Within optB86b-vdW, Rb2TaNbO6 (I4mm, #107) (remark: doubtful: it includes the strain energy of another functional's geometry) is found to have an energy of mixing ΔE_mix (reference states: RbNbO3 and RbTaO3, both in space group P4mm) of 0.432 meV per atom.